We ran r²SCAN on K<sub>2</sub>COS<sub>2</sub>·2H<sub>2</sub>O (No. 1) and found that its high-frequency dielectric constant ε<sub>∞</sub> (r2SCAN) is 2.71.

When BeIn2S4 (I-4) is calculated with r²SCAN, the high-frequency dielectric constant ε<sub>∞</sub> (r2SCAN) is 5.56.

We ran r²SCAN on TlCuThSe3 (Cmcm) and found that its high-frequency dielectric constant ε<sub>∞</sub> (r2SCAN) is 7.39.

We ran r²SCAN on Ba<sub>2</sub>ZnN<sub>2</sub> (No. 139) and found that its high-frequency dielectric constant ε<sub>∞</sub> (r2SCAN) is 6.36.

When KCdAs (P4/nmm) is calculated with r²SCAN, the high-frequency dielectric constant ε<sub>∞</sub> (r2SCAN) is 8.47.

When sodium tetrafluorobromate(III) (No. 140) is calculated with r²SCAN, the high-frequency dielectric constant ε<sub>∞</sub> (r2SCAN) is 2.45.

When YInSe<sub>2</sub>Br<sub>2</sub> (No. 25) is calculated with r²SCAN, the high-frequency dielectric constant ε<sub>∞</sub> (r2SCAN) is 5.62.

When Nb3SBr7 (P3m1) is calculated with r²SCAN, the high-frequency dielectric constant ε<sub>∞</sub> (r2SCAN) is 6.28.

We ran r²SCAN on Si<sub>2</sub>O<sub>3</sub>F<sub>2</sub> (No. 43) and found that its high-frequency dielectric constant ε<sub>∞</sub> (r2SCAN) is 1.96.

When SrBi<sub>2</sub>O<sub>6</sub> (No. 193) is calculated with r²SCAN, the high-frequency dielectric constant ε<sub>∞</sub> (r2SCAN) is 3.98.

We ran r²SCAN on Rb<sub>2</sub>LuIO<sub>6</sub> (No. 225) and found that its high-frequency dielectric constant ε<sub>∞</sub> (r2SCAN) is 3.70.

We ran r²SCAN on Ag<sub>2</sub>TeSe<sub>2</sub>S (No. 9) and found that its high-frequency dielectric constant ε<sub>∞</sub> (r2SCAN) is 9.76.